At the r²SCAN0 level, La5AgS8 (space group I-4) (+1.6% biaxial strain in the (100) plane, other dimensions held) shows a calculated smallest direct gap of 3.762 eV.

According to DFT-r2SCAN, CaIrPd (space group Imma, orthorhombic) (constrained to the CaIrNi lattice) has a mean distance to the nearest neighbour of 2.734 Å and a mean distance from the Pd site to its 6 nearest neighbours of 2.589 Å.

At the MS2 level, NbCo3Si2 (space group P4/mmm, tetragonal) shows a net magnetic moment of 0.24 μB/atom.

At the SCAN level, KIrS2 (space group P6_3/mmc, hexagonal) shows a volume of 19.7 Å³/atom.